Simulation summary

compound  case  theory  remark  reactive adsorption energy from the gas (negative if exothermic) [eV]
SOCl2 on clean Si(100)-p(2×2) with buckled dimers  coverage 0.85 per nm², reacted: split into SO (on Si) and 2 × Cl (on Si), 2 S-Cl bonds opened  rev-vdW-DF2//r²SCAN+rVV10  the same calculation in r2SCAN+rVV10 missed its lab check; other products may be lower  -6.22
hexafluoroacetylacetone (enol) adsorbed on α-cristobalite SiO2(101) with 2.4 OSiMe3 and 2.4 OH per nm²  coverage 0.61 per nm², reacted: C6H5O2F6 (with CH3 from the surface, on Si), 1 O-H bond opened and 1 O-H bond formed  RPBE-D3//r²SCAN+rVV10  not checked against measurements; one of several forms of this termination; other products may be lower  -1.14